DFT results

PBEsol on r2SCAN geometries gives Os solute in TaN (P-6m2, #187) (chemical potentials bounded by the elemental phases or spontaneous vacancy formation, competing compounds not considered) (remark: the same calculation in r2SCAN missed its lab check; may not be converged with the cell's size; this route is in doubt) an equilibrium activation energy Q for diffusion via N vacancies in the Ta-rich limit, measured from its lowest-energy site of 8.49 eV and an equilibrium activation energy for diffusion by the N vacancy mechanism, relative to its most stable site (N-rich limit) of 16.49 eV.